| formula | symmetry | system | theory | remark | result |
|---|---|---|---|---|---|
| monoclinic ordered Ge₁.₅Sn₁.₅N₄ | Pm | Al on the Ge site (Al_Ge) (site 1 of 3), 1 of 6 replaced | rev-vdW-DF2 | doubtful | total spin moment per cell 0.011 μB; largest local magnetic moment (spin contribution) 0.001 μB |
| trigonal ordered GaTe₀.₂₅Se₀.₅S₀.₂₅ | P3m1 | Ge on the Ga site (Ge_Ga) (site 3 of 4), 1 of 16 replaced | RPBE+D3 | doubtful | total spin moment per cell 0.049 μB; largest local magnetic moment (spin contribution) 0.008 μB |
| LiSrTiH6 | F-43m | Ni substituting for Li, 1 in 4 | r²SCAN | doubtful | total spin moment per cell 3 μB; largest local magnetic moment (spin contribution) 1.062 μB |
| marcasite-type FeSe2 | Pnnm | neutral Se interstitial, 24-atom cell | GGA-PBE | doubtful | total spin moment per cell 1.997 μB |
| tetragonal ordered W₀.₅Mo₀.₅O₃ | P4cc | vanadium on the W site, 1 of 4 replaced | optB88-vdW | doubtful: the moment doesn't fit the electron count, so bands are partly filled on this k-mesh | total spin moment per cell 0.653 μB; largest local magnetic moment (spin contribution) 0.106 μB |
| rhombohedral lanthanum gallium oxide | - | neutral vacant La site (Vac_La), cell size N_atoms = 30 | GGA-PBEsol | - | total spin moment per cell 3 μB; largest local magnetic moment (spin contribution) 0.405 μB |
| trigonal barium strontium niobium oxide Ba₃SrNb₂O₉ | P3̄m1 | Mo on the Nb site (Mo_Nb), 1 of 4 replaced | GGA-PBE | - | total spin moment per cell 0.999 μB; largest local magnetic moment (spin contribution) 0.687 μB |
| molybdic anhydride-II | - | N on the O site (N_O) (site 2 of 3), 1 of 24 replaced | rVV10 | - | total spin moment per cell 1 μB; largest local magnetic moment (spin contribution) 0.544 μB |